DFT results

BaAg2SnSe3Te (P1) was studied in MS2, where its calculated smallest direct gap equals 0.397 eV.

Within r2SCAN+D3(BJ), MgAl2GeO6 (P-3m1) is found to have a calculated smallest direct gap of 0.437 eV.

Within HSE06 hybrid DFT, Al2Ga4PSb5 (R3) ((10-10)-plane biaxial strain: -1.5%) is found to have a calculated smallest direct gap of 0.625 eV, an energy relative to the unstrained cell of 5.230 meV/atom and a mean in-plane stress, positive in tension of -1.928 GPa.

Within HSE06 hybrid DFT, BeHgZn3S5 (Imm2) is found to have a calculated smallest direct gap of 2.578 eV.

Within DFT (PBEsol), GeGaF5 (C2/c) is found to have a calculated smallest direct gap of 4.207 eV.

Within r2SCAN+D3(BJ), carbon dioxide (Pbcn) (at p = 4.5 GPa) is found to have a calculated smallest direct gap of 7.525 eV.

Within revPBE0, PS3F (Pc) (+3.6% biaxial strain in (100), no Poisson relaxation) is found to have a calculated smallest direct gap of 4.264 eV.

Within HSE06 hybrid DFT, La6O6SeS2 (P-31m) (keeping the Yb6O6SeS2 lattice) is found to have a calculated smallest direct gap of 4.281 eV.

Within DD-RSH-CAM, Li2CaMgBr6 (R3) (on the lattice of Li2CaMgCl6) is found to have a calculated smallest direct gap of 7.423 eV.

Within HSE06 hybrid DFT, In2Ba3O6 (I4/mmm) is found to have a calculated smallest direct gap of 2.818 eV and a median energy of the optical transitions of 9.214 eV.

Within DFT (PBEsol), ZnLi2SiS2Te2 (C2) is found to have a calculated smallest direct gap of 1.727 eV.

AlIrZrSr (F-43m) was studied in HSEsol, where its calculated smallest direct gap equals 1.549 eV and its hole mass (harmonic mean over directions) equals 0.330 m_e.

Within SCAN+rVV10, Cs3NaTe4 (Immm) (-1.6% uniaxial strain along [001]) is found to have a calculated smallest direct gap of 0.960 eV.

CsH5P2O8 (P-1) (-1.5% biaxial strain in the (100) plane) was studied in HSE06 hybrid DFT, where its calculated smallest direct gap equals 7.726 eV.

C10H7F2N3O (P-1) (at p = 1.5 GPa) was studied in HSE06+D3, where its calculated smallest direct gap equals 4.213 eV.

C14H10 (P21) (at 2 GPa) was studied in HSE06+D3(BJ), where its calculated smallest direct gap equals 3.430 eV.